Simulation summary

Br2Cl4Tl2Zr (C2/m, no. 12)
functional: WC
remark: doubtful: it includes the strain energy of another functional's geometry
ΔHf: -1.44 eV/atom

ordered InP0.4Sb0.6 (I-4m2, no. 119)
functional: DFT-HSE06
theoretical minimum direct band gap: 0.336 eV